GGA-PBEsol run on Co-Al compound CoAl5 [#140] finished: shear modulus = 51 GPa, Young's modulus E = 132 GPa
r²SCAN run on lead zirconium oxide PbZr7O16 [#1] finished: shear modulus = 97 GPa, Young's modulus E = 247 GPa
r²SCAN run on delafossite copper aluminum oxide [#166] finished: shear modulus = 88.5 GPa, Young's modulus E = 230 GPa
r²SCAN+rVV10 run on barium palladium germanide BaPdGe2 [#63] finished: shear modulus = 31 GPa, Young's modulus E = 82 GPa